compound	space group	system	theory	emission width at 300 K (electron capture at charge 0) [eV]
Sr4SeS3	C2/m	N on Se's site	r²SCAN+rVV10 with HSE06 band edges	0.46